Simulation summary

Br8 Co2 Pb1 Tl1 (R3̄) by r²SCAN+U+rVV10 → magnetic moment per atom 0.52 μB/atom
Sb1 Tc1 Zr1 (I4/mmm) by r²SCAN → reflectance (λ = 450 nm) 48 %, reflectance (λ = 550 nm) 46 %, reflectance (λ = 633 nm) 46 %, reflectance (λ = 650 nm) 46 %
ScRh2Bi (Fm-3m) by r²SCAN → interband part of Im ε(ω) at a photon energy of 3 eV 9.6, interband part of Im ε(ω) at a photon energy of 5 eV 11
Ga2 Ge1 Mg1 N4 (I4̄2m) by r²SCAN → occupation n_4p per Ge atom 1.2, barycentre of the filled part of the Ge 4p band referenced to the valence band edge E_v -3.72 eV, occupation n_2p per N atom 4.4, barycentre of the filled part of the N 2p band referenced to the valence band edge E_v -2.46 eV
Gd2 Ir1 Li1 O6 (P2₁/c) by r²SCAN → avg. Bader vol. (Li) 2.9 Å3, avg. Bader vol. (Gd) 13.9 Å3, avg. Bader vol. (Ir) 11.0 Å3, avg. Bader vol. (O) 12.3 Å3
CoPd2 (C2/m) by r²SCAN → elastic constant C11 243 GPa, elastic constant C12 130 GPa, elastic constant C13 146 GPa, elastic constant C22 269 GPa, elastic constant C23 145 GPa, elastic constant C33 235 GPa
F3 Fe4 O5 (P1) by r²SCAN+U → logarithmic volume derivative of the magnetic moment 0.20, incompressibility K 133 GPa
Ru6 Zn1 Zr5 (Immm) by r²SCAN → occupation n_4d per Zr atom 2.9, normalized first moment of the occupied Zr 4d projected density of states about E_F -2.63 eV, occupation n_4d per Ru atom 7.4, normalized first moment of the occupied Ru 4d projected density of states about E_F -2.27 eV, occupation n_3d per Zn atom 10, normalized first moment of the occupied Zn 3d projected density of states about E_F -6.73 eV